a (112̄0)-oriented ordered Al₀.₅In₀.₅CuO₂ surface (space group P3̄m1) (7.8 Å slab) was studied in GGA-PBE, where its E_vac − E_VBM equals 4.55 eV.